DFT results

- MoClF2 (space group P42/mnm): a study of an altermagnet's splitting in HSE06 (with r2SCAN+U's k-mesh correction) HSE06 mean altermagnetic band splitting 0.026 eV
- Li3Ni4F18 (space group P321): r2SCAN+U net magnetization 0.12 μB per atom